[optB88-vdW on rev-vdW-DF2 geometries] clean Co(0001), ordered monolayer of the thiol C11H24S (R-SH → RS* + ½ H2, R = undecyl) (remark: not checked against measurements; a small difference, which magnifies errors): reaction energy per additional molecule as coverage goes from 3.81 to 4.76 nm⁻² (negative if favourable) = -3.0 eV, reaction energy per additional molecule as coverage goes from 4.76 to 5.44 nm⁻² (negative if favourable) = -3.2 eV
[HSE06 on r2SCAN geometries] amorphous In-Ga-Zn-O (In:Ga:Zn = 2:1:2), O atom (bonded to 2 In and 2 Zn at 1.91 to 2.26 Å), pristine, quenched model 3 (remark: such values missed their lab check; a learned potential made the glass): C_Q (e²qQ/h) of ¹⁷O = 2.46 MHz
[r2SCAN on PBEsol geometries] Rh [Fm-3m], substitutional Re (Rh site) at the 1/2⟨110⟩ dislocation of 60° character, b = 1/2⟨110⟩, line direction ⟨110⟩, slip plane (111), defect spacing of 8.0 Å along the line (remark: this method missed its lab check in other metals): segregation energy to the dislocation, sign chosen so that positive means attraction = 0.16 eV
[r2SCAN+rVV10//rev-vdW-DF2] the reaction CCC* → C2* + C* on Ru(10-11) (remark: the same calculation in rev-vdW-DF2 missed its lab check): activation energy (Ea) relative to the adsorbed reactant state = 0.84 eV